Calculated properties

- bilayer of a-Al2O3 on top of a-InGaZn4O7, mean line of the regular Ga atoms inside the amorphous InGaZn4O7 in a stack: PBEsol ΔSCF on HSE06 geometries (remark: one small model of the interface) ΔE_B(Ga 2p) relative to GaCl3(g) (solid from E_VBM of a-InGaZn4O7, gas from E_vac) -10.06 eV
- coherently strained Al0.25Ga0.75As on GaAs(001), mean line of the regular Ga atoms inside the GaAs in a stack: r2SCAN ΔSCF on HSE06 geometries (remark: one small model of the interface; the alloy is an ordered stand-in) Ga 2p binding energy relative to gas-phase GaCl3 (solid referenced to the GaAs valence band maximum, gas to the vacuum level) -9.43 eV
- a-SiO2/β-Ga2O3(001), mean line of the regular Ga atoms inside the β-Ga2O3 in a stack: r2SCAN ΔSCF on HSE06 geometries (remark: one small model of the interface) difference of the Ga 2p binding energy from that of gaseous GaCl3 (the solid's counted from the valence band maximum of β-Ga2O3, and the gas's from the vacuum level) -10.80 eV
- GaN capped with SiO2 on its polar surfaces, mean line of the regular Ga atoms inside the GaN in a stack: HSE06 ΔSCF (remark: one small model of the interface) Ga 2p binding energy relative to gas-phase GaCl3 (solid referenced to the GaN valence band maximum, gas to the vacuum level) -11.11 eV